DFT results

Formula & Space group & System & Functional & Remark & Result \\
\hline
O vacancy in the near-interface region of crystalline monoclinic HfO$_2$(001) on amorphous SiO$_2$ & - & 0.5 Å into the monoclinic HfO2 from interface 2, total charge +2, reaction: H in the O vacancy + H on a nearby anion → the vacancy + H2 & DFT (r2SCAN) & one path at one site in one model; an end point may not be fully relaxed; more than one step, with one saddle converged; the path dips below its start; only H's modes are counted, with one too many at the saddle; not checked against measurements & ZPE correction to the forward barrier (H) -0.029 eV; ZPE correction to the forward barrier (D) -0.021 eV; zero-point energy correction to the reverse barrier for hydrogen 0.047 eV; zero-point energy correction to the reverse barrier for deuterium 0.033 eV; ZPE correction to the reaction energy (H) -0.076 eV; reaction-energy shift from zero-point motion for ²H -0.054 eV \\
polar orthorhombic (Pca21) ZrO2 with La on 6.25% of the cation sites and compensating vacancies on 1.56% of the O sites & - & (001) film at -1% biaxial strain, one quasi-random Zr30La2O63 cell, uniform polarization reversal with oxygen crossing the cation planes, through Pbcm & HSE06 on r2SCAN+rVV10 geometries & - & computed E$_{gap}$ (at the transition state) 4.8 eV \\
CHCC(a) → CH(a) + C2(a), Ti$_5$Si$_3$(0001), Si/Ti termination & - & - & RPBE//rev-vdW-DF2 & the program warned about an electronic state & E$_a$ from the adsorbed reactant 1.48 eV \\
Ta2N & P-31m & Zr migration by the vacancy mechanism, on Ta's site, paired with a vacancy of Ta & RPBE on r2SCAN geometries & not checked against measurements; activation energies built on it missed their lab check & migration barrier within the (001) plane 3.47 eV; upper limit on the migration energy for diffusion in all three dimensions 4.18 eV; highest saddle-point energy for solute jumps, relative to the most stable solute–vacancy pair 2.98 eV \\
Mo(N(CH$_3$)$_2$)4/Mo(321) with 5.4 nm⁻² of preadsorbed Al & - & surface cell area 1.67 nm² & rev-vdW-DF2 & - & nearest surface Al distance from adsorbate Mo 2.51 Å; shortest Mo(adsorbate)–Mo(surface) bond length 2.76 Å; nearest surface Mo distance from adsorbate N 2.21 Å; nearest surface Al distance from adsorbate N 1.95 Å; nearest surface Mo distance from adsorbate C 2.52 Å; nearest surface Mo distance from adsorbate H 2.16 Å \\
formation of [Ru(H$_2$PO$_4$)$_3$(H$_2$O)$_3$] from [Ru(H$_2$PO$_4$)$_2$(H$_2$O)$_4$]⁺ and H$_2$PO$_4$⁻ in aqueous solution with loss of H$_2$O & - & ligand, in any protonation state: phosphate & r2SCAN-D4/SMD//B3LYP-D4 with no outer waters & the same calculation in ωB97M-V/SMD missed its lab check; the method's mean absolute error on like measurements is 10.1 log units & log K for binding at 25 °C 8.3 \\
amorphous Ga-Zn oxide (Ga:Zn = 1:2) & - & O atom (neighbours Ga at 1.89 Å (which has 5 O), Ga at 1.93 Å (5 O), Zn at 1.95 Å (4 O), Zn at 2.38 Å (4 O); 3.98 Å from the defect) at an O vacancy holding two H (charge 0; as two H on metals; the missing O was bonded to 2 Ga and 1 Zn; nearest metals Zn at 1.7 Å, Ga at 2.3 Å, Ga at 2.3 Å, Zn at 3.4 Å and Ga at 3.4 Å) & HSE06 on r2SCAN geometries & such values missed their lab check; a learned potential made the glass & oxygen-17 quadrupolar coupling C_Q 3.88 MHz; electric field gradient asymmetry parameter 0.42 \\
amorphous In-Ga-Zn-O (In:Ga:Zn = 5:1:6) & - & O atom (bonded to 2 In and 2 Zn at 1.99 to 2.27 Å), pristine structure from quench run 6 & r2SCAN with semicore states & such values missed their lab check; a learned potential made the glass & oxygen-17 quadrupolar coupling C_Q 4.46 MHz \\
amorphous indium gallium oxide with an atomic In:Ga ratio of 3:1 & - & Ga atom (bonded to 5 O at 1.82 to 2.02 Å), pristine structure from quench run 8 & LAK on r2SCAN geometries & such values missed their lab check; a learned potential made the glass; the sign means little, as η is near 1 & ⁷¹Ga quadrupolar coupling constant C_Q 5.1 MHz \\
gas-phase reaction Hf(MeCp)2(CH3)2 + cyclo[NHSiH2NHSiH2] → Hf(NHSiH2NHSiH2CH3)(MeCp)2(CH3) & - & second reactant: a molecular model of a silazane ring of two Si; surface modeled: silicon nitride & ωB97M-V//ωB97X-D3(BJ) & not checked against measurements; a structure keeps a stray imaginary mode & 298 K reaction enthalpy -155.3 kJ mol⁻¹; ΔG$_r$ at 1 bar and 100 °C -88.8 kJ mol⁻¹; ΔG$_r$ at 1 bar and 200 °C -69.7 kJ mol⁻¹; ΔG$_r$ at 1 bar and 300 °C -50.6 kJ mol⁻¹; ΔG$_r$ at 1 bar and 400 °C -31.4 kJ mol⁻¹ \\
amorphous SiO$_2$ with 4.1 OH/nm² & - & band of the Si-O stretch of OH bonded to Si (mixed with the motion of the slab's own bonds; one mode per cell) at the reacting site after the step O-H* + O-SiCl3* → (O)2SiCl2* + HCl (earlier: SiCl4 binds at O-H and loses Cl as HCl), cell area 1.5 nm² & DFT-PBEsol & not checked against measurements; one small patch, and a learned potential made the glass; the product may have lower forms; rough, from few k-points & IR intensity per cell summed over both in-plane directions 310 km/mol \\
GaN with Si$_3$N$_4$ films on its polar faces & - & N atom (bonded to 1 H at 1.01 Å and 3 Ga at 1.95 to 1.97 Å; bonded to the added H; 6.2 Å into the GaN from the interface at the N face (000-1) of GaN) at interstitial H (charge +1; 5.2 Å into the GaN from the interface at the N face (000-1) of GaN) in a stack & hybrid DFT (HSE06) & one small model of the interface & nitrogen partial atomic charge (IAO scheme, ground state) -0.79 e \\